First-principles data

Task: estimate the MS2 result for TaZnGa2 in P4/mmm.
Answer: electronic DOS in a window of about ±0.2 eV centered on the Fermi energy 0.493 states/eV per atom